Simulation summary

Formula, Case, Theory, Remark, Result
clean Ru(0001) surface, "surface Ru atom (bonded to 9 Ru, and to 2 C of the adsorbate; 0.1 Å above the adsorbate-free surface's top heavy atom) beside the adsorbed product of the step Pt(MeCp)Me3 → C9H15Pt* + H* (Pt(MeCp)Me3 dissociates at a C-H bond of the ring's methyl), surface coverage 0.99 nm⁻²", r²SCAN ΔSCF on r²SCAN+rVV10 geometries, "its lab check passed, but had no case like this; the product may have lower forms", ruthenium 3d5/2 electron binding energy below the Fermi level after calibration against a single experimental peak 279.65 eV; Ru 3d5/2 core-level shift with respect to the substrate line -0.34 eV; initial-state component of the Ru 3d5/2 binding energy shift with respect to the substrate line -0.34 eV; final-state term of ΔE_B(Ru 3d5/2) relative to the substrate peak 0.00 eV
clean (110)-oriented RuAl surface, "surface Ru atom (bonded to H, 6 Al and 4 Ru, and to Si of the adsorbate; 0.1 Å above the adsorbate-free surface's top heavy atom) beside reacted SiHMe3 (split into C2H6Si (on Ru), H (on Ru) and CH3 (on Ru)), surface coverage 1.00 nm⁻²", RPBE ΔSCF on r²SCAN+rVV10 geometries, "its lab check passed, but had no case like this; its calibration, in a metal, may not carry over; other products may be lower", ruthenium 3d5/2 electron binding energy below the Fermi level after calibration against a single experimental peak 279.08 eV
clean Si(100)-p(2×2) with buckled dimers, "Ru atom (bonded to 9 C, and to Si of the surface) of intact adsorbed RuCp2, surface coverage 0.85 nm⁻²", PBEsol ΔSCF on r²SCAN+rVV10 geometries, "its lab check passed, but had no case like this; partly dissociated, with a bond stretched by over 18%; its calibration, in a metal, may not carry over; less sure for a transition metal in a compound", "Ru 3d5/2 binding energy (referenced to the vacuum level of the adsorbate-free surface, calibrated to one measured line) 285.62 eV"
α-cristobalite SiO₂(101) surface with 4.9 single silanol groups per nm², "Ru atom (in a molecule with no bond to the surface; bonded to 10 C) of intact adsorbed RuCp2, surface coverage 0.61 nm⁻²", PBEsol ΔSCF on r²SCAN+rVV10 geometries, "its lab check passed, but had no case like this; its calibration, in a metal, may not carry over; less sure for a transition metal in a compound", "Ru 3d5/2 binding energy (referenced to the vacuum level of the adsorbate-free surface, calibrated to one measured line) 285.87 eV"